[DFT-PBEsol] InZnPd4Sc2 (space group R-3m, No. 166), scandium-site magnesium (Mg_Sc), 1 in every 8 substituted: DOS within ~0.4 eV of EF = 0.521 states/eV per atom
[DFT-r2SCAN] MgCaLi2Cl6 (space group R3, No. 146), calcium-site zinc (Zn_Ca), 1 in every 4 substituted: a-axis length = 6.427 Å, c lattice constant = 17.72 Å, avg. dopant–NN distance (6 neighbors) = 2.518 Å, volumetric strain based on volume per atom = -2.331 %
[DFT-r2SCAN] Co5Ni2Ga (space group Amm2), Si substituting for Ga, 1 in 4: substitution energy = -0.6 eV
[DFT-r2SCAN] Ni4Yb2As3P (space group Amm2, No. 38): G_VRH = 52.70 GPa, E_VRH = 136.9 GPa, mixing energy relative to YbNi2P2 and YbNi2As2 in the I4/mmm structure = 1.845 meV/atom, Hill-averaged Poisson ratio = 0.299, longitudinal wave velocity of the polycrystalline aggregate = 4.507 km/s, shear sound speed (polycrystalline) = 2.414 km/s
[DFT-r2SCAN] NiSi, slab cut parallel to the (001) plane, ~8 Å thick: DOS within ~0.2 eV of EF = 0.427 states/eV per atom
[DFT-r2SCAN] Ba2NCl (space group R-3m, No. 166), chlorine-site oxygen (O_Cl), 25% O doping (remark: doubtful): largest local spin magnetic moment μ_spin = 0.796 μB
[DFT (LDA)] InCaO2Cl(100) surface (space group C2/m, No. 12), 10.8 Å slab: valence band maximum below the vacuum level = 6.6 eV
[DFT-r2SCAN] AlInZn3Se6 (space group R3, No. 146), neutral zinc-site vacancy (V_Zn), 33-site supercell, all Δμ = 0 relative to the elemental phases: defect formation energy = 2.6 eV
[DFT-PBEsol] GaAl5 (space group P-6m2), Cu substituting for Ga, 1 in 4: substitution energy = 0.1 eV
[HSE06+D3(BJ)] ordered InSe0.75S0.25 (space group R3m, No. 160), neutral indium-site vacancy (V_In) (site 4 of 4), periodic cell with 32 atoms (remark: doubtful: the moment doesn't fit the electron count, so bands are partly filled on this k-mesh): theoretical widest gap in the density of states around EF = 1.054 eV, theoretical occupied-unoccupied gap = 0.000 eV, net μ_spin per cell = 0.750 μB, largest local spin magnetic moment μ_spin = 0.315 μB
[DFT-r2SCAN] AgPd3Ti2 (space group P4/mmm, No. 123): DOS within ~0.2 eV of EF = 1.004 states/eV per atom
[r²SCAN+D3(BJ)] Mg2TiRh4In (space group P4/mmm), neutral In vacancy, 32-atom cell: DOS within ~0.4 eV of EF = 0.374 states/eV per atom
[DFT-HSE06] HgCd2Mg2Te5 (space group C2, No. 5), neutral tellurium-site vacancy (V_Te) (next to 1 Cd, 1 Hg and 2 Mg), 30-site supercell, all Δμ = 0 relative to the elemental phases: defect formation energy = 2.4 eV
[DFT-r2SCAN] PdCu3Co12 (space group P-6m2, No. 187): ρ = 9.318 g/cc, average nearest-neighbour interatomic distance = 2.461 Å, a-axis length = 5.001 Å, c lattice constant = 8.263 Å, average bond length from Cu to its 12 closest atoms = 2.540 Å, average bond length from Pd to its 12 closest atoms = 2.556 Å
[vdW-DF2] NaInSi2O6 (space group C2/c), (001) surface, 10.3 Å film (remark: doubtful: it includes the strain energy of another functional's geometry): γ_surf = 1.3 J/m2
[DFT-r2SCAN] Hg4CdSTe4(100) surface (space group Imm2, No. 44), 4.5 Å slab: γ_surf = 0.1 J/m2